Calculated properties

formula & method & energy referenced to the starting point [eV] \\
\hline
HfO2: monoclinic HfO2 with 1 N and 1 Si added, and 1 O removed, in charge state +2, structure f9b45b & PBEsol & -0.18 \\
Si: silicon with 1 B and 2 Sb added, and 2 Si removed, structure bfeb44 & PBEsol & 0.66 \\